Calculated properties

Crystal & Symmetry & Case & Functional & Remark & Result \\
\hline
4H-silicon carbide & P6$_3$mc, #186 & Ti dopant on a Si site, at a cubic (k) Si lattice site, total spin moment 0 μB in the 0 charge state and 1 μB in the -1 charge state & DD-r2SCAN & such values missed their lab check & photoluminescence linewidth at 0 K for recombination of a valence-band hole with the defect in charge state -1 0.41 eV \\
Lu- and Nb-codoped o-ZrO$_2$ (Pca2₁), Lu at 12.5% and Nb at 12.5% of the cation sublattice & - & zero stress, single Zr$_{24}$Lu$_4$Nb$_4$O$_{64}$ SQS, homogeneous polarization switching via Pbcm, O ions crossing the cation planes & DFT-PBEsol & the same calculation in r2SCAN+rVV10 missed its lab check; real films switch at far lower fields & E$_c$,int from the path's maximum slope, forward direction 14.6 MV/cm; E$_c$ (intrinsic, max. path slope, backward) 15.2 MV/cm \\
Al$_2$O$_3$ on (001) germanium & - & Al atom (bonded to 4 O at 1.72 to 1.78 Å; 5.6 Å into the amorphous Al2O3 from the interface) in a stack & r2SCAN ΔSCF on HSE06 geometries & atoms' shifts narrowly missed their lab check; one small model of the interface; the frozen core made Al's shifts 12% off in test molecules & ΔBE(Al 2p) vs. the amorphous Al$_2$O$_3$ interior mean -0.53 eV \\
polar orthorhombic ZrO$_2$ (space group 29) with cation-site Sc at 6.25% and compensating O vacancies on 1.56% of the O sublattice & - & epitaxially strained to the (111) plane of the polar phase at +1% biaxial strain, in its own lowest-energy orientation, single Zr$_{30}$Sc$_2$O$_{63}$ SQS & DFT (LDA) & not checked against measurements & shortest edge length of the pseudo-cubic unit cell 5.029 Å; intermediate edge length of the pseudocubic cell 5.064 Å; longest pseudocubic lattice constant 5.220 Å \\
amorphous mixed oxide of indium, gallium and zinc in the atomic proportions 2:1:3 & - & O atom (bonded to 2 Ga and 2 Zn; 3.50 Å from the defect) at an O vacancy (charge +2; the missing O was bonded to 1 In, 1 Ga and 2 Zn; nearest metals Zn at 1.8 Å, In at 2.1 Å, Zn at 2.5 Å, Ga at 2.7 Å and Zn at 3.1 Å) & HSE06 on r2SCAN geometries & such values missed their lab check; a learned potential made the glass; includes a lasting rearrangement of the glass & nuclear quadrupole coupling constant C_Q of ¹⁷O 3.10 MHz \\
surface reaction CH$_3$C(O)O_ads → CH$_2$C(O)O_ads + H_ads on single-crystal Ni(111) & - & - & harmonic transition-state theory on optB88-vdW//rev-vdW-DF2 & the same calculation in rev-vdW-DF2 missed its lab check on barriers & base-10 logarithm of the forward reaction rate constant in s⁻¹ at 200 °C -0.4; base-10 logarithm of the forward reaction rate constant in s⁻¹ at 300 °C 1.8; base-10 logarithm of the forward reaction rate constant in s⁻¹ at 400 °C 3.3; log₁₀(k_−1/s⁻¹), reverse step, per site with θ = 1 for each reacting adsorbate, T = 300 °C 8.1 \\
bare molybdenum(110) & - & reaction Ru(EtCp)2 → C14H17Ru* + H* (by C-H scission; Ru(EtCp)2 = bis(ethylcyclopentadienyl)ruthenium) at a full inhibitor layer of trimethoxy(propyl)silane (bound by Si(nPr)(OMe)3 → SiC5H13O2* + CH2O* + ½ H2; 2.0 per nm²), cell footprint 1.54 nm² & rev-vdW-DF2//r2SCAN+rVV10 & not checked against measurements & reaction energy before product desorption, relative to the separated reactants -0.31 eV \\
amorphous SiO$_2$ with a surface OH density of 4.1 nm⁻² & - & band of the bend of OH bonded to Si (mixed with the motion of the slab's own bonds; Si-O stretch of OH bonded to Si; the 2nd highest in wavenumber of 3 such; one mode per cell) at the reacting site before the step O-H* + Si(nPr)(OMe)3 → O-Si(nPr)(OMe)2* + MeOH, cell covering 1.5 square nanometres & DFT-PBEsol & such values missed their lab check in r2SCAN+rVV10; one small patch, and a learned potential made the glass; less sure, as it couples to atoms that were held & vibrational frequency in the harmonic approximation 853 cm^-1 \\
rutile TiO2 & P42/mnm & Fe on Ti's site, charge +2, spin 2, about Cs symmetry, nucleus: O with 3 Ti at 1.91 to 2.01 Å, 4.09 Å from the atom with the most spin, mean of 2 alike & DFT-HSE06 & - & isotropic hyperfine parameter a for ¹⁷O -1.00 MHz; ¹⁷O anisotropic hfi parameter (A∥ − a)/2 -0.99 MHz; N↑ − N↓ in the atom's Voronoi cell 0.019 electrons; s-orbital spin population in the atom's PAW sphere 0.001 electrons; local p-channel spin population (PAW-sphere projection) 0.018 electrons \\
surface reaction WO(OH)Cl$_2$_ads + H_ads → WOCl$_2$_ads + H$_2$O_ads on Si-terminated tetragonal WSi$_2$(112) & - & - & RPBE//rev-vdW-DF2 & this method puts whole depositions too far uphill; the surface itself rearranges & energy change of the surface reaction, each species adsorbed on its own 0.72 eV \\
transition state of the gas-phase ligand exchange Cu(acac)2 + SiH2Cl2 → Cu(acac)Cl + SiH2ClOC(CH3)(CHC(CH3)(O)) & - & doublet path; acac: acetylacetonate & ωB97X-D3(BJ) & - & length of the Cu-O bond being cleaved 1.91 Å; MBO(Cu–O) for the breaking bond 0.81; length of the Si-Cl bond being cleaved 2.42 Å; MBO(Si–Cl) for the breaking bond 0.62; d(Cu–Cl) of the forming bond 2.33 Å; Cu–Cl Mayer bond order (forming bond) 0.58 \\
a-InGaZnO$_4$ (cooling rate 270 K/ps) & - & O atom (bonded to 2 In, 1 Ga and 1 Zn; 2.66 Å from the defect) at an O vacancy holding two H (charge 0; as two H on metals; the missing O was bonded to 2 Ga and 1 Zn; nearest metals Zn at 1.8 Å, Ga at 2.0 Å, Ga at 2.2 Å, In at 3.6 Å and Zn at 3.7 Å) & HSE06 on r2SCAN geometries & such values missed their lab check; a learned potential made the glass; includes a lasting rearrangement of the glass; the sign means little, as η is near 1 & nuclear quadrupole coupling constant C_Q of ¹⁷O 2.33 MHz \\
the reaction Ta(N(CH3)2)5(NH)* → Ta(N(CH3)2)5* + NH* on N-terminated ε-TaN(10-11) & - & - & harmonic transition-state theory on RPBE//rev-vdW-DF2 & - & base-10 logarithm of the forward reaction rate constant in s⁻¹ at 200 °C 9.5; base-10 logarithm of the forward reaction rate constant in s⁻¹ at 300 °C 10.0; base-10 logarithm of the forward reaction rate constant in s⁻¹ at 400 °C 10.4; log₁₀(k_−1/s⁻¹), reverse step, per site with θ = 1 for each reacting adsorbate, T = 300 °C 1.5 \\
Cu$_2$O(100) slab with 5.6 bridge-bonded OH per nm² (native Cu oxide model) & - & inhibitor layer of ethanol (bound by EtOH + OH* → C2H5O* + H2O), cell footprint 1.43 nm² & rev-vdW-DF2//r2SCAN+rVV10 & r2SCAN+rVV10 missed its lab check on layers' densities and losses & coverage-dependent reaction energy per added molecule (0 to 0.7 molecules per nm²) -0.14 eV; coverage-dependent reaction energy per added molecule (0.7 to 1.4 molecules per nm²) -0.18 eV; coverage-dependent reaction energy per added molecule (1.4 to 2.1 molecules per nm²) -0.17 eV; coverage-dependent reaction energy per added molecule (2.1 to 2.8 molecules per nm²) -0.21 eV; coverage-dependent reaction energy per added molecule (2.8 to 3.5 molecules per nm²) -0.12 eV; coverage-dependent reaction energy per added molecule (3.5 to 4.2 molecules per nm²) -0.16 eV \\
fcc metallic lead & - & (110) surface orientation, in-plane transport direction orthogonal to [1$\bar{1}$0], no grain boundaries, purely diffuse surface scattering & r2SCAN + a Boltzmann size-effect model & not checked against measurements; the phonons aren't converged; the lattice has imaginary phonons at 295 K in one or more functionals & square-wire resistivity at 295 K and 5 nm linewidth 36.3 μΩ cm; square-wire resistivity at 295 K and 10 nm linewidth 26.8 μΩ cm; square-wire resistivity at 295 K and 20 nm linewidth 22.0 μΩ cm \\
alpha-aluminum oxide & - & C dopant on an Al site complexed with a C dopant on an O site, charge +3, atom: C with 3 O at 1.38 to 1.52 Å and 1 C at 1.49 Å, part of the defect & PBEsol ΔSCF on r2SCAN geometries & such values missed their lab check; less sure, as charge may have moved towards the hole & C 1s BE shift referenced to the carbon-on-aluminum defect with charge +1 -0.47 eV \\
bare Mo(110) versus 4H-SiC(0001), with one H on each top Si atom & - & initial uptake of MoO2Cl2 after the inhibitor aniline (100 Pa; a full layer wherever it stays), precursor pressure of 10 Pa & transition-state theory on optB88-vdW//r2SCAN+rVV10 (no better than guessing on published processes) & r2SCAN+rVV10 missed its lab check on sticking probabilities; first steps on ideal surfaces, not a film's selectivity; the limits are for a further step that takes 1 s or no time; this approach missed its lab check on selectivity; uptake on Mo(110) may be too high & lower limit of log10 of the uptake rate on Mo(110) over that on H-terminated SiC (250 °C) 2.3; lower limit of log10 of the uptake rate on Mo(110) over that on H-terminated SiC (400 °C) 1.6; lower limit of log10 of the uptake rate on Mo(110) over that on H-terminated SiC (550 °C) 1.2; upper limit of log10 of the uptake rate on Mo(110) over that on H-terminated SiC (250 °C) 11.8; upper limit of log10 of the uptake rate on Mo(110) over that on H-terminated SiC (400 °C) 10.5; upper limit of log10 of the uptake rate on Mo(110) over that on H-terminated SiC (550 °C) 10.8 \\
nickel monoaluminide & Pm$\bar{3}$m, #221 & Au dopant on an Al site & RPBE on r2SCAN geometries & not checked against measurements & dissolution energy of Au with elemental bulk Au and Al as reference states 1.31 eV \\
oxidation of the In–As bond in the InAs cluster model In(OH)$_2$(H$_2$O)-AsH$_2$ by HO$_2$⁻ in water & - & stepwise oxidative pathway, 1 M etchant, 3 added explicit waters & ωB97M-V/SMD//B3LYP-D4 & this method missed its lab check; probably too high, as this functional overestimates saddles with a long O-O bond; the metal has fewer neighbors than in many solids, so may react far more easily than its film; the metal may hold too few waters; ωB97M-V's barriers on metals are below measured ones & gas-phase electronic contribution to the activation free energy at 25 °C 112.2 kJ/mol; implicit-solvent correction to the activation free energy at 25 °C 18.6 kJ/mol; zero-point energy contribution to the Gibbs free energy of activation at 25 °C -11.6 kJ/mol; thermal enthalpy contribution to ΔG‡ at 25 °C 3.3 kJ/mol; ΔG‡ − ΔH‡ at 25 °C (entropic term, −TΔS‡) -7.2 kJ/mol \\
hydroxylated monoclinic HfO$_2$($\bar{1}$11) surface (2.3 terminal OH/nm², 2.3 bridging OH/nm²) & - & Si atom (in C2H7OSi; bonded to O and 2 C, and to O of the surface) of the adsorbed product of the step O-SiMe2(NMe2)* + H2O → O-SiMe2(OH)* + HNMe2 (earlier: SiMe2(NMe2)2 binds at O-H and loses NMe2 as HNMe2), adsorption density 0.76 nm⁻² & PBEsol ΔSCF on r2SCAN+rVV10 geometries & not checked against measurements; the product may have lower forms & Si 2p3/2 binding energy shift with respect to Si bound to 2 N and 2 C in gas-phase bis(dimethylamino)dimethylsilane 0.59 eV \\
free-standing (100) slab of monoclinic (P21/c) ZrO$_2$ with 6 cation layers & - & after replacement of 2 O with 2 NH per 28 Å² on each of the two surfaces & r2SCAN+rVV10 & not checked against measurements & longitudinal surface stress along the 5.23 Å edge of the surface cell (negative if compressive) -0.79 N/m; surface stress σ$_s$ perpendicular to the 5.23 Å cell vector (negative if compressive) -1.40 N/m; absolute in-plane shear surface stress parallel to the 5.23 Å cell edge 0.76 N/m \\
p(2×2) asymmetric-dimer reconstruction of clean Si(100) & - & C atom (bonded to 3 C and N) of intact adsorbed tBuNH2, adsorption density 0.85 nm⁻² & r2SCAN ΔSCF on r2SCAN+rVV10 geometries & not checked against measurements & core-level C 1s binding-energy shift (relative to C bonded to N and 3 C in gaseous tBuNH2) 0.55 eV; initial-state part of the C 1s shift (relative to C bonded to N and 3 C in gaseous tBuNH2) 2.23 eV; final-state (screening) part of the C 1s shift (relative to C bonded to N and 3 C in gaseous tBuNH2) -1.68 eV \\
CN overlayer on CoSi$_2$(110) with both Co and Si exposed & - & 1.21 nm² of surface per periodic cell & optB88-vdW//rev-vdW-DF2 & not checked against measurements & average formation energy ΔE$_{form}$ per adsorbed species at 0.8 adsorbates/nm², with gaseous CH$_4$, NH$_3$ and H$_2$ as references 2.33 eV; average formation energy ΔE$_{form}$ per adsorbed species at 3.3 adsorbates/nm², with gaseous CH$_4$, NH$_3$ and H$_2$ as references 2.41 eV; average formation energy ΔE$_{form}$ per adsorbed species at 4.9 adsorbates/nm², with gaseous CH$_4$, NH$_3$ and H$_2$ as references 2.40 eV; average formation energy ΔE$_{form}$ per adsorbed species at 6.6 adsorbates/nm², with gaseous CH$_4$, NH$_3$ and H$_2$ as references 2.47 eV; average formation energy ΔE$_{form}$ per adsorbed species at 8.2 adsorbates/nm², with gaseous CH$_4$, NH$_3$ and H$_2$ as references 2.58 eV; average formation energy ΔE$_{form}$ per adsorbed species at 9.9 adsorbates/nm², with gaseous CH$_4$, NH$_3$ and H$_2$ as references 2.71 eV \\
gas-phase ligand exchange between InF3 and Al(CH3)2Cl to form InClF2 and Al(CH3)2F & - & - & ωB97X-D3(BJ) & - & d(In–Cl) of the new bond in the first product 2.27 Å; In–Cl Mayer bond order in the first product (new bond) 1.09; net atomic charge of In in the first product by Hirshfeld partitioning 0.87 e; newly formed Al–F bond distance in product 2 1.67 Å; BO_Mayer(Al–F) of the new bond in product 2 1.06; Hirshfeld atomic charge of Al in the second reaction product 0.65 e \\
polar Pca2₁ phase of Hf$_{0.25}$Zr$_{0.75}$O$_2$ with 3.12 cat.% Ge & - & fully relaxed (zero stress), one Zr$_{24}$Hf$_7$GeO$_{64}$ SQS realization, single ferroelectric domain, Voigt axes 1 ∥ long lattice vector and 3 ∥ P counted from fluorite & DFT (LDA) & not checked against measurements & d33 piezoelectric coefficient -3.1 pm/V; d31 piezoelectric coefficient -1.7 pm/V; d32 piezoelectric coefficient -2.6 pm/V; d15 piezoelectric coefficient -2.5 pm/V; d24 piezoelectric coefficient 9.7 pm/V; thin-film piezoelectric coefficient d33,f along c, substrate-clamped -4.60 pm/V \\
Langmuir–Hinshelwood step Rh(CH$_2$CHCH$_2$)$_2$* + H* → Rh(CH$_2$CHCH$_2$)* + CH$_3$CHCH$_2$* on the Si termination of RhSi(011) (structure type MnP, lattice constants b < a < c) & - & - & rev-vdW-DF2 & this method missed its lab check; the saddle is only one stage's, and another may be higher; DFT didn't follow the whole path & activation energy relative to the separately adsorbed reactants 0.87 eV \\
amorphous In-Ga-Zn oxide (In:Ga:Zn = 3:1:2) & - & In atom (neighbours O at 2.08, 2.09, 2.11, 2.12 and 2.25 Å; nearest metal Ga at 3.12 Å; 4.31 Å from the defect) at an O vacancy (charge +1; the missing O was bonded to 1 In, 2 Ga and 1 Zn; nearest metals In at 1.8 Å, Ga at 2.1 Å, Zn at 2.1 Å, Ga at 2.2 Å and In at 3.8 Å) & DFT-r2SCAN & a learned potential made the glass; it may ionize in a larger cell; this form is never the stable one in HSE06 & s-orbital spin population in the atom's PAW sphere 0.004 electrons; l = 1 projected spin population in the atom's PAW augmentation sphere 0.001 electrons; d spin density integrated over the atom's PAW sphere 0.000 electrons \\
solid Ru(C5Me5)(C10H11) (C10H11 has SMILES [CH2-]C(C)=Cc1ccccc1) & - & crystal of discrete molecules packed in P21/c, 4 f.u. in the primitive cell & rev-vdW-DF2 & this method missed its lab check on differences between like compounds; this functional's sublimation energies depend on the pseudopotentials & electronic sublimation energy (no vibrational corrections) 120.6 kJ/mol; approximate solid-to-gas enthalpy change at 298 K (static energy change − 2RT) 115.7 kJ/mol; cohesive energy of the crystal relative to unrelaxed molecules 123.0 kJ/mol; conformational energy change from the in-crystal to the relaxed gas-phase geometry -2.3 kJ/mol \\
reaction Ru(chd)(CO)3* → Ru(cyclo[CH2CHCHCHCHCH])(CO)3* + H* on Ru(0001) & - & chd: 1,3-cyclohexadiene & RPBE//rev-vdW-DF2 & this method puts whole depositions too far uphill & energy change of the surface reaction, each species adsorbed on its own 0.07 eV \\
a shorted capacitor of tetragonal (P4mm) PbTiO3 (001) between SrO-ended SrRuO3(001) electrodes & - & 17 cation planes thick, ending in TiO2, cubic perovskite SrRuO3 strained to fit the film, abrupt single-domain model, with Zr in place of all the outermost cations at its top interface, polarized away from the top interface, at the interface that the polarization points away from & r2SCAN+rVV10 & not checked against measurements & N$_{contacts}$/A for Zr(film)–Sr(electrode) 26.6 per nm²; minimum d(Zr–Sr) across the interface (film Zr, electrode Sr) 3.53 Å; average contact length d$_{avg}$ from zirconium in the film to strontium in the electrode 3.53 Å \\
titanium disilicide & Cmcm, #63 & O interstitial, energetically preferred site, O with 2 Si and 2 Ti neighbors & DFT-r2SCAN & rough, from a coarse k-mesh & V$_{rel}$ 10.2 Å³ \\
amorphous mixed oxide of indium, gallium and zinc in the atomic proportions 1:2:1 & - & Zn atom (bonded to 4 O; 2.48 Å from the defect) at interstitial H (charge -1; as a hydroxyl; nearest metals Zn at 2.5 Å, Zn at 2.5 Å, Zn at 2.5 Å, Ga at 3.2 Å and Ga at 3.2 Å) & HSE06 on r2SCAN geometries & such values missed their lab check; a learned potential made the glass; metals trap two of the electrons, and in HSE06 such forms are almost never as stable as charge +1; includes a lasting rearrangement of the glass & nuclear quadrupole coupling constant C_Q of ⁶⁷Zn -24.3 MHz \\